Relaxed structures from a DFT study of C on Si's site near the interface of SiO2 on the polar faces of 4H-SiC (model 3)

They can include metastable forms and reference structures, such as a clean host or a free molecule. Learned potentials proposed many of the starting structures, and made any amorphous part.

A periodic cell (C183H16O124Si237, charge +1, net moment 1 μB), relaxed in HSE06:
560
Lattice="10.6704 11.089 0 -11.524 11.089 0 -0.2774 0.1456 26.3739" pbc="T T T"
C 4.12 4.499 0.607
C 3.269 7.492 0.593
C 3.685 15.581 0.62
C 2.845 18.569 0.595
C -0.972 3.017 0.738
C -5.592 9.641 0.691
C 5.503 9.653 0.685
C -3.496 11.876 0.686
C 7.603 11.882 0.675
C -6.498 12.615 0.707
C 4.597 12.618 0.714
C -1.399 14.102 0.743
C -4.389 14.856 0.682
C 6.699 14.854 0.692
C 0.034 0.056 0.753
C 1.953 2.185 0.752
C 1.15 5.224 0.752
C -1.806 5.971 0.8
C -4.791 6.708 0.777
C 6.309 6.714 0.765
C 0.329 8.176 0.801
C -2.589 8.981 0.823
C 8.508 8.979 0.821
C -8.688 10.412 0.837
C 2.406 10.416 0.842
C -0.394 11.145 0.76
C 1.525 13.274 0.761
C 0.722 16.31 0.758
C -2.232 17.057 0.803
C -0.097 19.262 0.8
Si -7.814 13.843 1.238
Si 0.723 3.501 1.343
Si -2.255 4.246 1.328
Si 2.862 5.745 1.266
Si -6.091 7.939 1.313
Si 5.007 7.947 1.302
Si -6.913 10.884 1.286
Si 4.181 10.889 1.291
Si -1.758 12.354 1.287
Si 9.341 12.356 1.28
Si -4.79 13.118 1.315
Si 6.305 13.118 1.319
Si 3.281 13.84 1.251
Si -2.679 15.333 1.331
Si -5.678 16.073 1.305
Si 5.413 16.071 1.316
Si 2.433 16.828 1.276
Si -0.11 6.459 1.374
Si -3.074 7.206 1.357
Si 2.024 8.663 1.38
Si -0.873 9.448 1.415
Si -3.926 10.182 1.378
Si 7.172 10.187 1.368
Si 0.295 14.588 1.35
Si -0.536 17.546 1.376
Si -3.499 18.295 1.355
Si 1.6 19.747 1.376
Si -1.299 20.536 1.411
Si -9.902 11.635 1.625
Si 1.193 11.636 1.632
C 0.743 3.501 3.234
C -2.247 4.239 3.222
C 2.881 5.734 3.178
C -3.085 7.218 3.241
C -6.093 7.941 3.209
C 5.005 7.945 3.199
C -3.936 10.163 3.249
C 7.163 10.166 3.241
C -6.932 10.888 3.202
C 4.164 10.891 3.204
C -1.8 12.366 3.21
C 9.299 12.367 3.204
C -4.801 13.112 3.205
C 6.297 13.112 3.207
C -7.806 13.852 3.166
C 3.291 13.851 3.176
C 0.315 14.589 3.241
C -2.674 15.326 3.224
C -5.669 16.071 3.195
C 5.427 16.07 3.205
C 2.454 16.82 3.187
C -3.512 18.306 3.237
C -0.102 6.462 3.257
C 2.035 8.67 3.266
C -0.926 9.428 3.292
C -0.528 17.549 3.259
C 1.611 19.755 3.264
C -1.351 20.516 3.288
C -9.913 11.633 3.415
C 1.182 11.635 3.421
Si 2.455 4.005 3.824
Si -3.525 5.476 3.842
Si 4.58 6.218 3.827
Si 6.72 8.435 3.845
Si -5.228 11.388 3.849
Si 5.871 11.389 3.848
Si -3.09 13.599 3.841
Si 8.009 13.6 3.838
Si -6.092 14.347 3.817
Si 5.005 14.346 3.824
Si 2.027 15.092 3.834
Si -3.953 16.565 3.838
Si 4.152 17.305 3.838
Si 0.307 1.795 3.905
Si -0.536 4.739 3.861
Si 1.607 6.947 3.869
Si -1.375 7.699 3.883
Si -4.379 8.433 3.854
Si -7.358 9.17 3.864
Si 3.739 9.172 3.86
Si 0.762 9.889 3.947
Si -2.223 10.654 3.878
Si 8.876 10.655 3.872
Si -8.182 12.138 3.883
Si 2.913 12.139 3.89
Si -0.122 12.884 3.912
Si -0.964 15.826 3.865
Si 1.18 18.034 3.873
Si -1.802 18.787 3.88
Si 0.338 20.975 3.943
C 2.46 4.004 5.729
C -3.521 5.476 5.74
C 4.584 6.22 5.725
C -4.379 8.429 5.749
C 6.721 8.431 5.737
C -5.227 11.384 5.745
C 5.872 11.386 5.741
C -3.094 13.602 5.741
C 8.009 13.604 5.738
C -6.086 14.347 5.718
C 5.013 14.347 5.723
C 2.031 15.091 5.737
C -3.951 16.566 5.734
C 4.157 17.306 5.734
C 0.318 1.79 5.785
C -0.527 4.743 5.755
C 1.608 6.955 5.762
C -1.38 7.698 5.774
C -7.361 9.175 5.76
C 3.737 9.178 5.754
C 0.755 9.906 5.819
C -2.233 10.649 5.771
C 8.868 10.651 5.765
C -8.198 12.135 5.77
C 2.898 12.137 5.775
C -0.114 12.879 5.792
C -0.957 15.83 5.758
C 1.181 18.04 5.766
C -1.808 18.785 5.77
C 0.331 20.989 5.816
Si 6.295 13.114 6.347
Si -5.662 16.075 6.342
Si 0.756 3.517 6.375
Si -2.233 4.245 6.358
Si 2.885 5.725 6.366
Si -0.097 6.468 6.385
Si -3.091 7.202 6.369
Si -6.086 7.937 6.371
Si 5.014 7.941 6.359
Si 2.036 8.676 6.401
Si -0.957 9.418 6.413
Si -3.944 10.151 6.373
Si 7.155 10.151 6.363
Si -6.929 10.896 6.382
Si 4.169 10.898 6.378
Si -9.916 11.64 6.394
Si 1.179 11.646 6.403
Si -1.818 12.375 6.387
Si 9.286 12.377 6.381
Si -4.807 13.112 6.35
Si -7.786 13.864 6.359
Si 3.311 13.865 6.368
Si 0.326 14.605 6.386
Si -2.666 15.333 6.356
Si 5.438 16.073 6.35
Si 2.458 16.81 6.375
Si -0.526 17.554 6.386
Si -3.52 18.29 6.362
Si 1.611 19.757 6.407
Si -1.383 20.504 6.406
C -2.218 4.249 8.245
C 5.014 7.94 8.245
C -4.814 13.109 8.238
C 6.296 13.112 8.231
C -7.797 13.863 8.242
C 3.305 13.865 8.25
C -2.659 15.337 8.24
C -5.666 16.075 8.23
C 5.439 16.075 8.239
C -3.513 18.291 8.247
C 0.764 3.515 8.267
C 2.881 5.732 8.259
C -0.089 6.478 8.278
C -3.082 7.205 8.254
C -6.089 7.934 8.261
C 2.03 8.686 8.287
C -0.955 9.423 8.306
C -3.944 10.143 8.263
C 7.158 10.143 8.251
C -6.938 10.894 8.268
C 4.161 10.898 8.259
C -9.922 11.637 8.289
C 1.172 11.65 8.298
C -1.817 12.37 8.265
C 9.292 12.374 8.261
C 0.33 14.604 8.276
C 2.455 16.812 8.266
C -0.52 17.562 8.277
C 1.606 19.76 8.297
C -1.382 20.505 8.298
Si -3.934 3.756 8.834
Si -4.375 14.842 8.832
Si 2.035 2.276 8.893
Si -0.939 3.006 8.877
Si 4.148 4.491 8.87
Si 1.179 5.24 8.9
Si -1.795 5.982 8.88
Si -4.787 6.714 8.864
Si 6.304 6.713 8.856
Si 3.309 7.458 8.89
Si 0.329 8.2 8.94
Si -2.656 8.918 8.92
Si -5.655 9.658 8.881
Si 5.445 9.664 8.87
Si -8.643 10.397 8.907
Si 2.455 10.412 8.907
Si 10.559 11.141 8.918
Si -0.54 11.151 8.931
Si -3.526 11.875 8.868
Si 7.582 11.873 8.851
Si -6.533 12.631 8.872
Si 4.577 12.631 8.864
Si 1.612 13.376 8.916
Si -1.382 14.093 8.874
Si 3.728 15.579 8.885
Si 0.752 16.328 8.909
Si -2.228 17.067 8.876
Si 2.879 18.524 8.917
Si -0.1 19.281 8.939
Si -3.084 20.003 8.91
C -3.916 3.759 10.7
C -4.775 6.718 10.741
C -3.545 11.869 10.747
C 7.579 11.862 10.722
C 4.571 12.633 10.748
C -4.376 14.844 10.698
C -5.216 17.802 10.737
C -0.918 2.994 10.774
C 4.13 4.494 10.765
C 1.18 5.24 10.809
C -1.77 5.986 10.769
C 3.304 7.475 10.783
C -2.645 8.91 10.835
C -5.661 9.653 10.767
C 5.445 9.663 10.754
C -8.648 10.395 10.804
C 2.451 10.425 10.801
C 10.549 11.142 10.83
C -0.551 11.161 10.844
C -6.563 12.639 10.77
C -9.491 13.352 10.797
C 1.617 13.387 10.825
C -1.384 14.083 10.754
C 3.726 15.581 10.778
C 0.749 16.331 10.809
C -2.211 17.069 10.762
C 2.872 18.517 10.826
C -3.075 19.989 10.825
C 0.338 8.213 10.865
C -0.095 19.292 10.86
Si -2.194 4.249 11.312
Si -5.213 4.988 11.296
Si -4.834 13.122 11.289
Si 6.3 13.116 11.269
Si -2.654 15.335 11.303
Si -5.665 16.072 11.29
Si 0.791 3.506 11.405
Si 2.881 5.751 11.406
Si -3.071 7.162 11.43
Si -6.075 7.917 11.38
Si 5.025 7.936 11.364
Si -3.952 10.141 11.384
Si 7.155 10.143 11.369
Si -6.935 10.892 11.376
Si 4.171 10.904 11.377
Si -9.929 11.624 11.414
Si 1.173 11.662 11.433
Si -1.873 12.388 11.427
Si 9.241 12.377 11.402
Si -7.824 13.888 11.449
Si 0.306 14.609 11.406
Si -3.509 18.243 11.422
Si -0.079 6.481 11.46
Si -9.05 8.684 11.479
Si 2.051 8.721 11.473
Si -0.951 9.443 11.512
Si 3.336 13.874 11.463
Si 2.447 16.788 11.468
Si -0.517 17.561 11.458
Si -1.383 20.513 11.501
C -2.11 4.245 13.14
C -5.211 4.992 13.111
C -4.887 13.11 13.109
C 6.303 13.096 13.078
C -2.637 15.343 13.128
C -5.695 16.072 13.108
C 5.042 7.92 13.237
C 7.143 10.122 13.244
C 2.931 5.959 13.263
C -6.067 7.88 13.253
C -3.969 10.114 13.259
C -6.916 10.89 13.26
C 4.194 10.906 13.26
C -9.94 11.625 13.312
C 1.168 11.705 13.315
C 9.178 12.387 13.323
C 0.272 14.617 13.286
C -3.51 18.192 13.348
C 0.908 3.47 13.355
C -0.037 6.483 13.389
C -3.059 7.108 13.357
C -9.014 8.705 13.414
C 2.08 8.777 13.408
C -1.944 12.401 13.356
C 3.376 13.882 13.443
C 2.445 16.761 13.426
C -0.493 17.572 13.379
C -0.944 9.465 13.474
C -7.989 13.928 13.474
C -1.382 20.532 13.466
Si 0.219 1.707 13.83
Si -2.803 2.659 13.845
Si 4.657 6.183 13.836
Si -4.356 8.35 13.834
Si 6.747 8.368 13.824
Si -5.212 11.425 13.778
Si 5.901 11.436 13.758
Si -0.207 12.902 13.837
Si -0.505 4.754 13.919
Si -3.523 5.265 13.866
Si 3.861 9.19 13.943
Si -8.206 12.052 13.912
Si 2.932 12.129 13.91
Si -3.283 13.755 13.855
Si -5.923 14.43 13.949
Si 5.235 14.398 13.874
Si -1.024 15.849 13.885
Si -4.004 16.358 13.862
Si 4.217 17.222 13.853
Si 1.655 7.062 14.017
Si -1.377 7.684 14.011
Si -7.244 9.15 13.952
Si 8.773 10.65 13.984
Si -2.33 10.663 13.994
Si 1.96 15.005 14.031
Si 1.227 18.072 14.029
Si -1.821 18.757 14.004
C 2.224 3.326 14.056
Si -10.303 9.939 14.051
Si 0.8 10.027 14.06
C -3.911 3.733 15.084
C -4.382 14.846 15.11
O 0.015 1.826 15.437
O 2.136 3.343 15.391
O 4.837 5.938 15.441
O 6.704 8.25 15.447
O -5.074 11.645 15.389
O 6.031 11.652 15.373
O -0.351 12.971 15.447
O -0.84 4.787 15.532
H -1.392 7.643 15.493
O -4.393 8.239 15.457
O -8.098 11.87 15.524
O 2.995 11.937 15.529
O -1.341 15.919 15.512
O 4.434 17.011 15.462
H -1.845 18.737 15.486
O 1.815 7.238 15.65
O -6.866 9.141 15.579
O 4.234 9.155 15.571
O -2.646 10.663 15.626
O 8.459 10.681 15.614
O -10.086 10.198 15.697
O 1.009 10.263 15.704
O 1.616 14.728 15.658
O 1.358 18.291 15.662
H -3.902 3.732 16.168
H -4.343 14.853 16.193
Si 7.11 11.099 16.438
Si 1.006 2.544 16.461
Si -5.548 8.729 16.479
Si 5.548 8.742 16.468
Si -3.987 11.088 16.451
Si 0.58 13.748 16.509
Si -9.108 11.176 16.579
Si 1.97 11.271 16.587
Si 4.703 6.036 17.039
Si -0.521 4.891 17.108
Si -1.021 15.981 17.096
Si 4.28 17.117 17.058
Si 1.891 6.801 17.206
Si 1.439 17.844 17.218
O -4.803 9.934 17.264
O 6.302 9.942 17.254
O -9.817 12.471 17.285
O 1.275 12.55 17.321
O 3.162 5.849 17.437
O 0.585 5.956 17.447
O 0.195 3.475 17.47
O -5.894 7.517 17.485
O 5.194 7.524 17.469
O -3.6 12.263 17.465
O 7.489 12.277 17.454
O -0.423 14.533 17.502
O 2.745 16.948 17.468
O 0.15 16.978 17.468
O -8.362 10.495 17.813
O 2.719 10.545 17.806
O -6.03 15.937 17.766
O 5.079 15.934 17.788
O -2.2 16.589 18.027
O -1.712 5.411 18.065
O 1.873 7.857 18.422
O 1.41 18.928 18.415
Si -3.911 12.747 18.953
Si 7.178 12.737 18.952
O 6.615 14.249 18.99
O -4.489 14.253 18.961
Si -5.794 15.18 19.175
Si 5.31 15.18 19.197
O -0.55 7.622 19.412
Si -8.502 10.52 19.432
Si 2.591 10.534 19.421
Si -1.892 17.363 19.449
O -0.999 18.733 19.43
Si -1.442 6.252 19.464
O -7.048 14.253 19.608
O 4.053 14.263 19.637
Si 0.937 8.216 19.717
O -4.98 11.764 19.681
O 6.105 11.757 19.675
Si 0.501 19.296 19.721
O -9.926 9.819 19.831
O 1.168 9.827 19.826
O -2.523 12.706 19.783
O 8.577 12.663 19.764
O -7.25 9.617 19.929
O 3.84 9.616 19.913
O -2.903 6.687 19.965
O -8.455 12.028 20.035
O -3.339 17.781 20.01
O 2.647 12.028 20.057
O -5.08 5.215 20.319
O -5.523 16.299 20.3
O -0.672 5.187 20.418
O -1.104 16.263 20.353
O -5.2 7.867 20.494
O 5.879 7.853 20.514
Si -7.671 13.266 20.744
Si -4.298 6.556 20.762
Si 3.427 13.266 20.763
Si -4.744 17.629 20.781
Si -6.298 8.927 21.039
Si 4.783 8.928 21.035
O 1.378 7.628 21.167
O 0.962 18.709 21.167
Si -5.235 11.686 21.291
Si 5.858 11.68 21.287
Si 8.642 12.732 21.372
Si -2.47 12.79 21.391
O -5.492 10.154 21.742
O 5.595 10.151 21.737
O -6.5 12.615 21.652
O 4.608 12.621 21.664
O -8.586 14.146 21.734
O -1.628 3.128 21.804
O 2.506 14.132 21.759
O -2.106 14.287 21.825
Si -1.159 15.588 21.818
Si -0.727 4.454 21.857
O -7.256 8.115 22.042
O 3.821 8.132 22.046
O 9.69 11.682 21.993
O -1.405 11.762 22.019
O -3.923 12.34 21.973
O 7.183 12.315 21.961
O 2.794 5.702 22.101
O 2.381 16.778 22.095
O -3.945 6.393 22.333
Si 2.478 7.28 22.305
Si 2.067 18.355 22.299
O 0.277 15.227 22.428
O -4.413 17.423 22.355
O 0.717 4.123 22.462
Si 2.317 4.249 22.626
Si 1.875 15.336 22.626
O -1.863 16.665 22.774
O -1.47 5.455 22.857
O 8.789 9.582 23.278
O -2.356 9.662 23.282
Si -2.848 5.999 23.44
Si 9.508 11.023 23.45
Si -3.268 17.051 23.424
Si -1.601 11.083 23.464
O 2.024 7.611 23.86
O 1.618 18.674 23.858
O -11.219 11.042 24.122
O -0.132 11.052 24.131
O 2.739 4.178 24.201
O 2.267 15.273 24.211
O -2.387 7.294 24.268
O -2.918 18.327 24.329
Si -3.018 8.741 24.434
Si -3.463 19.812 24.439
O -3.433 4.998 24.533
O 6.454 8.669 24.526
O -2.503 11.944 24.481
O 8.582 11.867 24.456
O -3.71 15.929 24.471
O -4.62 8.595 24.555
O 4.818 15.141 24.642
O -6.222 15.269 24.614
O -7.112 9.082 24.698
O 3.96 9.124 24.698
O -5.12 11.07 24.681
O 5.926 11.149 24.691
O -4.449 13.488 24.689
O 6.796 13.557 24.671
O 4.067 6.417 24.769
O 3.661 17.464 24.775
Si 3.925 4.834 25.113
Si -7.911 7.708 25.058
Si 3.167 7.745 25.057
Si 3.478 15.884 25.123
Si -5.695 9.649 25.213
Si 5.377 9.704 25.203
Si -3.941 12.071 25.209
Si 7.165 12.094 25.195
Si -4.759 14.958 25.201
Si 6.314 14.97 25.216
Si -10.702 11.488 25.574
Si 0.392 11.492 25.582
O 1.362 1.969 25.727
O 0.936 13.06 25.736
O -2.542 9.417 25.815
O 8.559 9.395 25.812
O -9.354 10.557 25.804
O 1.738 10.558 25.809
H -1.216 3.186 26.014
H 0.815 5.362 26.028
H 6.051 6.864 26.045
H -6.765 12.742 25.983
H 4.324 12.748 25.99
H -1.641 14.272 26.02
H 0.391 16.446 26.034
H -2.054 6.138 26.085
H -5.049 6.852 26.056
H 0.049 8.334 26.079
H -2.479 17.219 26.088
H -0.376 19.418 26.077
